First-principles data

| crystal | functional | remark | E_ads(step foot) relative to the gas-phase atom (negative = exothermic) [eV] |
|---|---|---|---|
| a single Ru adatom at an A step (with a square microfacet) of Au(111) | r2SCAN+rVV10 | this method missed its lab check on metal adatoms; the adatom is metastable, as it's lower once it enters or rearranges the surface | -4.269 |
| individual Au adatom at the Mg(0001) B-step with triangular microfacets | GGA-PBEsol | the same calculation in r2SCAN+rVV10 missed its lab check on metal adatoms; the adatom is metastable, as it's lower once it enters or rearranges the surface | -4.491 |
| individual Bi adatom at the Ru(0001) B-step with triangular microfacets | r2SCAN+rVV10 | this method missed its lab check on metal adatoms; the slab's magnetism may be an artefact | -4.852 |
| a single Ni adatom at a close-packed step of W(110) | r2SCAN+rVV10 | this method missed its lab check on metal adatoms; the slab's magnetism may be an artefact | -5.185 |
| one Ni adatom at the A step of Pt(111), the step with a square microfacet | GGA-PBEsol | the same calculation in r2SCAN+rVV10 missed its lab check on metal adatoms | -5.257 |
| one Cr adatom at the A step of Ir(111), the step with a square microfacet | RPBE | the same calculation in r2SCAN+rVV10 missed its lab check on metal adatoms | -4.102 |
| a single Al adatom at an A step (with a square microfacet) of Os(0001) | r2SCAN+rVV10 | this method missed its lab check on metal adatoms | -5.842 |
| single Mg atom adsorbed at a close-packed step of V(110) | RPBE | the same calculation in r2SCAN+rVV10 missed its lab check on metal adatoms; the program warned about an electronic state | -1.944 |
| one Nb adatom at the A step of Pd(111), the step with a square microfacet | RPBE | the same calculation in r2SCAN+rVV10 missed its lab check on metal adatoms; the adatom is metastable, as it's lower once it enters or rearranges the surface; the program warned about an electronic state; the slab's magnetism may be an artefact | -6.992 |
| single Mn atom adsorbed at a close-packed step of Ta(110) | RPBE | the same calculation in r2SCAN+rVV10 missed its lab check on metal adatoms; functionals disagree on its spin | -3.422 |
| single Ag adatom at a close-packed step of fcc Co(100) | RPBE | the same calculation in r2SCAN+rVV10 missed its lab check on metal adatoms | -2.288 |
| individual W adatom at the Ag(111) B-step with triangular microfacets | GGA-PBEsol | the same calculation in r2SCAN+rVV10 missed its lab check on metal adatoms; the adatom is metastable, as it's lower once it enters or rearranges the surface | -3.822 |
| a single Zr adatom at a B step (with a triangular microfacet) of Ti(0001) | r2SCAN+rVV10 | this method missed its lab check on metal adatoms | -6.023 |
| individual Cr adatom at the Al(111) B-step with triangular microfacets | RPBE | the same calculation in r2SCAN+rVV10 missed its lab check on metal adatoms; the adatom is metastable, as it's lower once it enters or rearranges the surface | -2.546 |
| one Ta adatom at the A step of Rh(111), the step with a square microfacet | r2SCAN+rVV10 | this method missed its lab check on metal adatoms; the adatom is metastable, as it's lower once it enters or rearranges the surface; the slab's magnetism may be an artefact | -9.419 |
| a single Pt adatom at a close-packed step of Nb(110) | GGA-PBEsol | the same calculation in r2SCAN+rVV10 missed its lab check on metal adatoms | -7.790 |
| single Pd atom adsorbed at a close-packed step of Ni(100) | RPBE | the same calculation in r2SCAN+rVV10 missed its lab check on metal adatoms | -3.372 |